DFT results

Compound, Symmetry, Case, Functional, Remark, Result
C6H10N4O, P-1, at a pressure of 1 GPa, HSE06+D3, doubtful, mean electron mass 3.45 electron masses
NbCu, Pm-3m, -, WC, -, density of states within about 0.2 eV of the Fermi level 0.661 states/eV per atom; mean Fermi velocity 4.137 10⁵ m/s